Computed values

We ran PBE on Co3InN [Pm-3m] (spins ferromagnetic) and found that its density of electronic states g(E) within roughly 0.4 eV on either side of the Fermi level is 0.734 states/eV per atom, its near-E_F spin polarization is -38.16 % and its largest on-site spin moment is 0.888 Bohr magnetons.
We ran PBEsol on CoNi3Si8 [Cmmm] (+0.8% [010] uniaxial strain) and found that its density of electronic states g(E) within roughly 0.4 eV on either side of the Fermi level is 0.194 states/eV per atom, its strain energy is 0.388 meV/atom and its axial stress under uniaxial loading (tensile positive) is 1.090 GPa.
We ran LDA on TaVSi4 [P2] (under biaxial strain of +3% in the (001) plane, other dimensions fixed) and found that its density of electronic states g(E) within roughly 0.4 eV on either side of the Fermi level is 0.412 states/eV per atom and its average in-plane stress (σ_xx + σ_yy)/2 (tensile > 0) is 13.40 GPa.
We ran LDA on Lu2Zn17 [R-3m] and found that its density of electronic states g(E) within roughly 0.4 eV on either side of the Fermi level is 0.229 states/eV per atom.
When Ti3B2Si [P63/mmc] (biaxially strained by +1.6% in the (0001) plane) is calculated with PBEsol, the density of electronic states g(E) within roughly 0.4 eV on either side of the Fermi level is 0.596 states/eV per atom, the strain energy is 4.858 meV/atom and the average in-plane stress (σ_xx + σ_yy)/2 (tensile > 0) is 3.489 GPa.
When InAs [Immm] is calculated with PBE+rVV10L, the density of electronic states g(E) within roughly 0.4 eV on either side of the Fermi level is 0.529 states/eV per atom.
When ordered Ta0.5Nb2.5Mo3Al2 [C2] is calculated with r2SCAN (remark: doubtful), the density of electronic states g(E) within roughly 0.4 eV on either side of the Fermi level is 0.797 states/eV per atom.
We ran LDA on Co3NiSi8 [Pmmm] (+1% uniaxial strain along [001]) and found that its density of electronic states g(E) within roughly 0.4 eV on either side of the Fermi level is 0.284 states/eV per atom.